We ran rev-vdW-DF2//r2SCAN+rVV10 on the reaction HfI4 → HfI3* + I* at a full inhibitor layer of butylphosphonic acid (bound by BuPO3H2 → PC4H10O3* + ½ H2; 5.7 per nm²) on clean Ru(0001) surface (1.57 nm² cell) (remark: not checked against measurements; from a constrained structure, not a true saddle; the inhibitors move aside, over an unknown barrier; the reference layer relaxed to a lower form) and found that its transition-state energy (relative to the separated reactants) is 6.26 eV, its activation barrier (from the adsorbed state) is 6.76 eV and its shift of the transition-state energy by the inhibitor (inhibited less uninhibited surface, each at its best site) is 11.20 eV.
We ran r2SCAN on an In atom (bonded to 5 O at 2.05 to 2.32 Å) in am-In₂O₃ (defect-free, quenched sample 2) (remark: such values missed their lab check, which had only other elements; a learned potential made the glass; the sign means little, as η is near 1) and found that its quadrupole coupling C_Q of ¹¹⁵In is 313 MHz and its field-gradient asymmetry η is 0.91.
We ran RPBE on the Al adatom on Al₃Zr(111) (L12 structure, Al/Zr-terminated) (ideal cut) (remark: the same calculation in r2SCAN missed its lab check on pure metals' adatoms) and found that its migration barrier is 0.37 eV and its activation energy of diffusion, formation plus migration (stoichiometric crystal at 300 °C) is 1.24 eV.
When a Si atom (bonded to 3 C and Cl) of intact adsorbed SiMe3Cl on hydroxylated monoclinic ZrO₂ (1̄11) facet with 4.5 μ-OH groups per nm² (coverage 0.75 per nm²) is calculated with HSE06 ΔSCF on r2SCAN+rVV10 geometries (remark: its lab check passed, but had no case like this; at best metastable, as a reacted form is lower), the core-level Si 2p3/2 binding energy (from the vacuum level of the adsorbate-free surface, calibrated to one measured line) is 106.49 eV.
When MoCl₄(ads) → MoCl₃(ads) + Cl(ads) on Mo(110) at a H precoverage of 5.3 nm⁻² (1.12 nm² cell) is calculated with optB88-vdW//rev-vdW-DF2 (remark: the same calculation in rev-vdW-DF2 missed its lab check on clean surfaces' barriers; the barrier may be too low, as DFT didn't follow the whole path), the energy of the transition state relative to the gas-phase reactant is -5.32 eV and the energy of the transition state less that on the clean surface, both relative to the gas is 0.15 eV.
When a neutral Ga atom interacting with a neutral Xe atom in vacuum (lowest electronic state found) is calculated with scalar-relativistic r2SCAN, the highest occupied orbital energy (0.7 Å apart) is -2.53 eV, the highest occupied orbital energy (0.8 Å apart) is -2.38 eV, the highest occupied orbital energy (0.9 Å apart) is -2.37 eV, the highest occupied orbital energy (1 Å apart) is -2.43 eV, the highest occupied orbital energy (1.1 Å apart) is -2.51 eV and the highest occupied orbital energy (1.2 Å apart) is -2.58 eV.
When a Ga atom (with a share of the trapped electrons; neighbours O at 1.88, 1.89 and 1.90 Å; nearest metal Ga at 2.57 Å; 1.6 Å from the defect) at an O vacancy (charge 0; the missing O was bonded to 2 Ga and 2 Zn; nearest metals Ga at 1.5 Å, Ga at 1.6 Å, Zn at 2.5 Å, Zn at 3.3 Å and Zn at 3.6 Å) in low-density amorphous structure of InGaZnO₄ at 5.24 grams per cubic centimetre is calculated with r2SCAN (remark: not checked against measurements; a learned potential made the glass; with the core hole its sign may differ), the initial-state Ga 1s binding-energy shift (relative to its element's mean in the defect-free film) is 0.06 eV and the initial-state Ga 1s binding-energy shift (relative to the same atom without the defect) is -0.08 eV.
We ran HSE06 on a near-interface Si dangling bond (three Si–C back bonds) in model 3 of polar-face 4H-SiC/SiO₂ after F addition (0.7 Å into the 4H-SiC from interface 1, the Si face, (0001), of 4H-SiC against SiO2) (remark: one site in one model; the site was built around H, so may be tight; a lower structure may be missing; not checked against measurements) and found that its passivation reaction energy (negative if exothermic) exchanging atoms with F2 molecules (Fermi level at mid-gap of 4H-SiC) is -5.69 eV and its passivation reaction energy (negative if exothermic) from HF, releasing 1/2 H2 (Fermi level at mid-gap of 4H-SiC) is -2.79 eV.